Relaxed structures from a DFT study of the reaction WCl5 → WCl4* + Cl* (dissociative adsorption) on bare TiN(100)

They can include metastable forms and reference structures, such as a clean host or a free molecule. Learned potentials proposed many of the starting structures, and made any amorphous part.

A slab (Cl5N52Ti52W, net moment 0.8 μB), relaxed in r2SCAN+rVV10 with the first 52 atoms held:
110
Lattice="10.77 0 0 0 10.77 0 0 0 22.5" pbc="T T F"
N 0 0 6
Ti 2.071 0.414 6
N 4.142 0.828 6
Ti 6.213 1.243 6
N 8.285 1.657 6
Ti 10.356 2.071 6
N 1.657 2.485 6
Ti 3.728 2.9 6
N 5.799 3.314 6
Ti 7.87 3.728 6
N 9.941 4.142 6
Ti 1.243 4.557 6
N 3.314 4.971 6
Ti 5.385 5.385 6
N 7.456 5.799 6
Ti 9.527 6.213 6
N 0.828 6.628 6
Ti 2.9 7.042 6
N 4.971 7.456 6
Ti 7.042 7.87 6
N 9.113 8.285 6
Ti 0.414 8.699 6
N 2.485 9.113 6
Ti 4.557 9.527 6
N 6.628 9.941 6
Ti 8.699 10.356 6
Ti 0 0 8.112
N 2.071 0.414 8.112
Ti 4.142 0.828 8.112
N 6.213 1.243 8.112
Ti 8.285 1.657 8.112
N 10.356 2.071 8.112
Ti 1.657 2.485 8.112
N 3.728 2.9 8.112
Ti 5.799 3.314 8.112
N 7.87 3.728 8.112
Ti 9.941 4.142 8.112
N 1.243 4.557 8.112
Ti 3.314 4.971 8.112
N 5.385 5.385 8.112
Ti 7.456 5.799 8.112
N 9.527 6.213 8.112
Ti 0.828 6.628 8.112
N 2.9 7.042 8.112
Ti 4.971 7.456 8.112
N 7.042 7.87 8.112
Ti 9.113 8.285 8.112
N 0.414 8.699 8.112
Ti 2.485 9.113 8.112
N 4.557 9.527 8.112
Ti 6.628 9.941 8.112
N 8.699 10.356 8.112
N 10.768 0.004 10.24
Ti 2.069 0.432 10.214
N 4.14 0.832 10.238
Ti 6.206 1.239 10.223
N 8.288 1.66 10.238
Ti 10.374 2.106 10.222
Ti 3.693 2.918 10.222
N 5.796 3.312 10.241
Ti 7.888 3.73 10.214
Ti 5.367 5.383 10.214
N 7.46 5.801 10.24
Ti 9.562 6.195 10.222
Ti 2.881 7.007 10.222
N 4.967 7.453 10.238
Ti 7.049 7.874 10.223
N 9.116 8.281 10.238
Ti 0.416 8.682 10.214
N 2.487 9.11 10.241
Ti 4.56 9.52 10.223
N 6.628 9.941 10.234
Ti 8.695 10.363 10.223
N 1.654 2.493 10.275
N 9.949 4.146 10.274
N 3.306 4.968 10.275
N 0.832 6.62 10.275
Ti 1.243 4.556 10.425
Ti 4.156 0.818 12.23
Ti 8.274 1.643 12.23
Ti 5.805 3.305 12.225
Ti 7.451 5.809 12.225
Ti 4.981 7.469 12.23
Ti 9.1 8.295 12.23
Ti 2.495 9.119 12.225
Ti 6.628 9.941 12.235
Ti 10.761 10.764 12.225
N 2.078 0.383 12.318
N 10.341 2.05 12.328
N 3.749 2.885 12.328
N 7.84 3.722 12.318
N 5.416 5.391 12.318
N 9.506 6.228 12.329
N 2.914 7.063 12.329
N 0.408 8.729 12.318
N 6.213 1.241 12.383
Ti 1.666 2.439 12.421
Ti 9.893 4.133 12.419
N 1.242 4.557 12.447
Ti 3.36 4.979 12.421
Ti 0.82 6.677 12.418
N 7.042 7.872 12.383
N 4.558 9.527 12.383
N 8.698 10.356 12.383
W 1.247 4.553 14.589
Cl 1.72 2.185 14.822
Cl 9.648 4.079 14.822
Cl 3.615 5.029 14.823
Cl 0.771 6.922 14.822
Cl 1.245 4.553 16.951

A slab (Cl5N52Ti52W, net moment 0.8 μB), relaxed in r2SCAN+rVV10 with the first 52 atoms held:
110
Lattice="10.77 0 0 0 10.77 0 0 0 22.5" pbc="T T F"
N 0 0 6
Ti 2.071 0.414 6
N 4.142 0.828 6
Ti 6.214 1.243 6
N 8.285 1.657 6
Ti 10.356 2.071 6
N 1.657 2.485 6
Ti 3.728 2.9 6
N 5.799 3.314 6
Ti 7.87 3.728 6
N 9.942 4.142 6
Ti 1.243 4.557 6
N 3.314 4.971 6
Ti 5.385 5.385 6
N 7.456 5.799 6
Ti 9.527 6.214 6
N 0.828 6.628 6
Ti 2.9 7.042 6
N 4.971 7.456 6
Ti 7.042 7.87 6
N 9.113 8.285 6
Ti 0.414 8.699 6
N 2.485 9.113 6
Ti 4.557 9.527 6
N 6.628 9.942 6
Ti 8.699 10.356 6
Ti 0 0 8.112
N 2.071 0.414 8.112
Ti 4.142 0.828 8.112
N 6.214 1.243 8.112
Ti 8.285 1.657 8.112
N 10.356 2.071 8.112
Ti 1.657 2.485 8.112
N 3.728 2.9 8.112
Ti 5.799 3.314 8.112
N 7.87 3.728 8.112
Ti 9.942 4.142 8.112
N 1.243 4.557 8.112
Ti 3.314 4.971 8.112
N 5.385 5.385 8.112
Ti 7.456 5.799 8.112
N 9.527 6.214 8.112
Ti 0.828 6.628 8.112
N 2.9 7.042 8.112
Ti 4.971 7.456 8.112
N 7.042 7.87 8.112
Ti 9.113 8.285 8.112
N 0.414 8.699 8.112
Ti 2.485 9.113 8.112
N 4.557 9.527 8.112
Ti 6.628 9.942 8.112
N 8.699 10.356 8.112
N 0 0 10.234
Ti 2.068 0.421 10.223
N 4.141 0.832 10.24
Ti 6.212 1.261 10.214
N 8.282 1.661 10.238
Ti 10.349 2.068 10.223
N 1.661 2.488 10.238
Ti 3.747 2.934 10.222
Ti 7.836 3.747 10.222
N 9.938 4.141 10.24
Ti 1.26 4.559 10.214
Ti 9.51 6.211 10.214
N 0.832 6.629 10.241
Ti 2.934 7.023 10.222
Ti 7.023 7.836 10.222
N 9.11 8.282 10.238
Ti 0.421 8.702 10.223
N 2.488 9.109 10.238
Ti 4.559 9.51 10.214
N 6.629 9.938 10.24
Ti 8.702 10.349 10.223
N 5.796 3.322 10.274
N 3.322 4.974 10.275
N 7.449 5.796 10.274
N 4.974 7.448 10.274
Ti 5.386 5.384 10.425
Ti 0 0 12.235
Ti 4.133 0.823 12.225
Ti 8.299 1.647 12.229
Ti 1.647 2.472 12.229
Ti 9.948 4.133 12.225
Ti 0.823 6.637 12.225
Ti 9.123 8.298 12.23
Ti 2.472 9.123 12.23
Ti 6.637 9.948 12.225
N 6.22 1.212 12.319
N 3.713 2.879 12.328
N 7.892 3.714 12.329
N 1.212 4.55 12.318
N 9.558 6.22 12.319
N 2.879 7.057 12.328
N 7.056 7.892 12.328
N 4.55 9.558 12.318
N 2.07 0.415 12.382
N 10.356 2.07 12.382
Ti 5.808 3.266 12.419
Ti 3.267 4.962 12.42
N 5.386 5.385 12.447
Ti 7.504 5.807 12.419
Ti 4.962 7.503 12.42
N 0.415 8.7 12.383
N 8.7 10.355 12.382
W 5.381 5.388 14.588
Cl 5.858 3.02 14.822
Cl 3.014 4.911 14.822
Cl 7.75 5.862 14.822
Cl 4.909 7.757 14.822
Cl 5.381 5.388 16.951

A slab (Cl5N52Ti52W, net moment 0.7 μB), relaxed in r2SCAN+rVV10 with the first 52 atoms held:
110
Lattice="10.77 0 0 0 10.77 0 0 0 22.5" pbc="T T F"
N 0 0 6
Ti 2.071 0.414 6
N 4.142 0.828 6
Ti 6.213 1.243 6
N 8.285 1.657 6
Ti 10.356 2.071 6
N 1.657 2.485 6
Ti 3.728 2.9 6
N 5.799 3.314 6
Ti 7.87 3.728 6
N 9.941 4.142 6
Ti 1.243 4.557 6
N 3.314 4.971 6
Ti 5.385 5.385 6
N 7.456 5.799 6
Ti 9.527 6.213 6
N 0.828 6.628 6
Ti 2.9 7.042 6
N 4.971 7.456 6
Ti 7.042 7.87 6
N 9.113 8.285 6
Ti 0.414 8.699 6
N 2.485 9.113 6
Ti 4.557 9.527 6
N 6.628 9.941 6
Ti 8.699 10.356 6
Ti 0 0 8.112
N 2.071 0.414 8.112
Ti 4.142 0.828 8.112
N 6.213 1.243 8.112
Ti 8.285 1.657 8.112
N 10.356 2.071 8.112
Ti 1.657 2.485 8.112
N 3.728 2.9 8.112
Ti 5.799 3.314 8.112
N 7.87 3.728 8.112
Ti 9.941 4.142 8.112
N 1.243 4.557 8.112
Ti 3.314 4.971 8.112
N 5.385 5.385 8.112
Ti 7.456 5.799 8.112
N 9.527 6.213 8.112
Ti 0.828 6.628 8.112
N 2.9 7.042 8.112
Ti 4.971 7.456 8.112
N 7.042 7.87 8.112
Ti 9.113 8.285 8.112
N 0.414 8.699 8.112
Ti 2.485 9.113 8.112
N 4.557 9.527 8.112
Ti 6.628 9.941 8.112
N 8.699 10.356 8.112
Ti 2.062 0.409 10.221
N 4.142 0.828 10.238
Ti 6.227 1.274 10.223
Ti 10.323 2.094 10.222
N 1.652 2.489 10.243
Ti 3.741 2.901 10.22
Ti 1.224 4.581 10.226
N 3.316 4.971 10.241
Ti 5.412 5.368 10.228
Ti 9.537 6.184 10.237
Ti 2.883 7.039 10.211
N 4.97 7.452 10.238
Ti 7.051 7.85 10.217
N 9.116 8.281 10.242
Ti 0.422 8.665 10.21
N 2.486 9.113 10.234
Ti 4.555 9.532 10.223
N 6.627 9.942 10.237
Ti 8.697 10.372 10.217
N 10.768 10.769 10.238
N 8.28 1.663 10.271
N 5.801 3.317 10.272
N 9.939 4.14 10.272
N 7.464 5.796 10.271
N 0.827 6.626 10.268
Ti 7.865 3.726 10.393
Ti 4.127 0.806 12.229
Ti 1.669 2.464 12.227
Ti 3.296 4.983 12.231
Ti 4.959 7.47 12.225
Ti 9.131 8.289 12.23
Ti 2.484 9.111 12.237
Ti 6.618 9.922 12.224
Ti 0.012 10.764 12.222
N 6.19 1.212 12.317
N 10.371 2.047 12.324
N 3.69 2.889 12.328
N 1.272 4.558 12.337
N 5.361 5.398 12.335
N 9.54 6.229 12.336
N 2.923 7.049 12.308
N 7.036 7.896 12.344
N 0.411 8.72 12.315
N 8.709 10.318 12.324
N 2.066 0.411 12.383
Ti 8.284 1.595 12.42
Ti 5.736 3.299 12.417
N 7.874 3.737 12.383
Ti 10.026 4.16 12.392
Ti 7.431 5.88 12.385
N 4.553 9.524 12.382
Ti 0.848 6.664 12.477
W 7.805 3.601 14.358
Cl 1.029 6.906 14.782
Cl 8.234 1.314 14.89
Cl 5.511 3.206 14.895
Cl 10.104 4.011 14.869
Cl 7.406 5.931 14.866

A slab (Cl5N52Ti52W, net moment 0.7 μB), relaxed in r2SCAN+rVV10 with the first 52 atoms held:
110
Lattice="10.77 0 0 0 10.77 0 0 0 22.5" pbc="T T F"
N 0 0 6
Ti 2.071 0.414 6
N 4.142 0.828 6
Ti 6.213 1.243 6
N 8.285 1.657 6
Ti 10.356 2.071 6
N 1.657 2.485 6
Ti 3.728 2.9 6
N 5.799 3.314 6
Ti 7.87 3.728 6
N 9.941 4.142 6
Ti 1.243 4.557 6
N 3.314 4.971 6
Ti 5.385 5.385 6
N 7.456 5.799 6
Ti 9.527 6.213 6
N 0.828 6.628 6
Ti 2.9 7.042 6
N 4.971 7.456 6
Ti 7.042 7.87 6
N 9.113 8.285 6
Ti 0.414 8.699 6
N 2.485 9.113 6
Ti 4.557 9.527 6
N 6.628 9.941 6
Ti 8.699 10.356 6
Ti 0 0 8.112
N 2.071 0.414 8.112
Ti 4.142 0.828 8.112
N 6.213 1.243 8.112
Ti 8.285 1.657 8.112
N 10.356 2.071 8.112
Ti 1.657 2.485 8.112
N 3.728 2.9 8.112
Ti 5.799 3.314 8.112
N 7.87 3.728 8.112
Ti 9.941 4.142 8.112
N 1.243 4.557 8.112
Ti 3.314 4.971 8.112
N 5.385 5.385 8.112
Ti 7.456 5.799 8.112
N 9.527 6.213 8.112
Ti 0.828 6.628 8.112
N 2.9 7.042 8.112
Ti 4.971 7.456 8.112
N 7.042 7.87 8.112
Ti 9.113 8.285 8.112
N 0.414 8.699 8.112
Ti 2.485 9.113 8.112
N 4.557 9.527 8.112
Ti 6.628 9.941 8.112
N 8.699 10.356 8.112
Ti 2.036 0.426 10.223
N 4.139 0.826 10.24
Ti 6.231 1.243 10.217
Ti 3.706 2.896 10.221
N 5.8 3.315 10.238
Ti 7.901 3.712 10.226
Ti 1.221 4.554 10.241
N 3.31 4.968 10.24
Ti 5.387 5.388 10.222
N 7.463 5.796 10.241
Ti 9.555 6.202 10.22
Ti 2.875 7.029 10.211
N 4.967 7.454 10.234
Ti 7.046 7.873 10.22
N 9.113 8.286 10.241
Ti 0.416 8.69 10.218
N 2.483 9.115 10.239
Ti 4.548 9.521 10.221
N 6.631 9.94 10.237
Ti 8.72 10.387 10.222
N 10.768 0.002 10.269
N 8.29 1.659 10.272
N 1.652 2.489 10.272
N 9.943 4.141 10.273
N 0.828 6.625 10.266
Ti 10.353 2.069 10.388
Ti 4.153 0.809 12.227
Ti 5.781 3.321 12.224
Ti 3.318 4.993 12.235
Ti 7.429 5.808 12.23
Ti 4.977 7.459 12.227
Ti 9.109 8.263 12.231
Ti 2.497 9.1 12.234
Ti 6.615 9.92 12.227
N 2.089 0.398 12.331
N 6.174 1.231 12.323
N 3.753 2.903 12.347
N 7.84 3.736 12.324
N 1.255 4.573 12.335
N 9.516 6.237 12.337
N 2.925 7.045 12.316
N 0.417 8.684 12.275
N 8.677 10.325 12.313
Ti 8.232 1.636 12.43
N 10.363 2.085 12.379
Ti 1.747 2.488 12.381
Ti 9.927 4.228 12.388
N 5.384 5.388 12.381
N 7.039 7.868 12.381
N 4.556 9.521 12.383
Ti 10.768 10.72 12.418
Ti 0.853 6.659 12.486
W 10.246 1.946 14.357
Cl 1.007 6.901 14.783
Cl 7.973 1.465 14.895
Cl 1.786 2.481 14.863
Cl 9.746 4.231 14.867
Cl 10.768 10.45 14.878

A slab (Cl5N52Ti52W, net moment 0.7 μB), relaxed in r2SCAN+rVV10 with the first 52 atoms held:
110
Lattice="10.77 0 0 0 10.77 0 0 0 22.5" pbc="T T F"
N 0 0 6
Ti 2.071 0.414 6
N 4.142 0.828 6
Ti 6.214 1.243 6
N 8.285 1.657 6
Ti 10.356 2.071 6
N 1.657 2.485 6
Ti 3.728 2.9 6
N 5.799 3.314 6
Ti 7.87 3.728 6
N 9.942 4.142 6
Ti 1.243 4.557 6
N 3.314 4.971 6
Ti 5.385 5.385 6
N 7.456 5.799 6
Ti 9.527 6.214 6
N 0.828 6.628 6
Ti 2.9 7.042 6
N 4.971 7.456 6
Ti 7.042 7.87 6
N 9.113 8.285 6
Ti 0.414 8.699 6
N 2.485 9.113 6
Ti 4.557 9.527 6
N 6.628 9.942 6
Ti 8.699 10.356 6
Ti 0 0 8.112
N 2.071 0.414 8.112
Ti 4.142 0.828 8.112
N 6.214 1.243 8.112
Ti 8.285 1.657 8.112
N 10.356 2.071 8.112
Ti 1.657 2.485 8.112
N 3.728 2.9 8.112
Ti 5.799 3.314 8.112
N 7.87 3.728 8.112
Ti 9.942 4.142 8.112
N 1.243 4.557 8.112
Ti 3.314 4.971 8.112
N 5.385 5.385 8.112
Ti 7.456 5.799 8.112
N 9.527 6.214 8.112
Ti 0.828 6.628 8.112
N 2.9 7.042 8.112
Ti 4.971 7.456 8.112
N 7.042 7.87 8.112
Ti 9.113 8.285 8.112
N 0.414 8.699 8.112
Ti 2.485 9.113 8.112
N 4.557 9.527 8.112
Ti 6.628 9.942 8.112
N 8.699 10.356 8.112
N 0.005 0.002 10.233
Ti 2.096 0.427 10.209
Ti 6.184 1.253 10.22
N 8.278 1.66 10.241
Ti 10.355 2.068 10.222
N 1.661 2.489 10.239
Ti 3.751 2.902 10.242
Ti 7.838 3.746 10.228
N 9.94 4.141 10.238
Ti 1.265 4.56 10.22
Ti 9.508 6.213 10.215
N 0.831 6.631 10.24
Ti 2.937 7.031 10.221
Ti 7.021 7.84 10.221
N 9.11 8.286 10.237
Ti 0.423 8.704 10.221
N 2.488 9.111 10.238
Ti 4.556 9.535 10.22
N 6.629 9.94 10.24
Ti 8.694 10.353 10.22
N 4.142 0.83 10.266
N 5.798 3.316 10.272
N 3.319 4.968 10.271
N 7.45 5.798 10.272
N 4.973 7.454 10.269
Ti 5.389 5.389 10.382
Ti 8.315 1.65 12.23
Ti 1.654 2.463 12.235
Ti 9.958 4.137 12.223
Ti 0.818 6.648 12.226
Ti 9.127 8.305 12.227
Ti 2.475 9.125 12.232
Ti 6.632 9.965 12.23
Ti 10.763 10.766 12.227
N 2.047 0.411 12.316
N 6.224 1.22 12.338
N 3.717 2.883 12.334
N 7.902 3.721 12.324
N 1.218 4.554 12.346
N 9.566 6.225 12.322
N 2.883 7.059 12.329
N 7.065 7.904 12.308
N 4.553 9.544 12.274
N 10.357 2.069 12.381
Ti 5.813 3.222 12.382
Ti 3.223 4.972 12.376
N 5.377 5.367 12.377
Ti 7.506 5.822 12.432
Ti 4.977 7.5 12.428
N 0.416 8.704 12.384
N 8.702 10.358 12.38
Ti 4.116 0.797 12.489
W 5.501 5.537 14.354
Cl 3.967 0.564 14.785
Cl 5.994 3.243 14.861
Cl 3.191 4.992 14.86
Cl 7.773 6.009 14.897
Cl 4.979 7.798 14.882
